First-principles data

KSrVO$_4$ [Pnma], +3% biaxial strain in the (100) plane by GGA-PBE -> longest distance from Sr to its first shell of neighbours 2.768 Å, strain normal to the (100) plane -1.494 %
Sr$_2$CuO$_3$ [Immm], +1% biaxial strain in the (001) plane by GGA-PBEsol -> longest distance from Sr to its first shell of neighbours 2.653 Å, strain normal to the (001) plane -0.599 %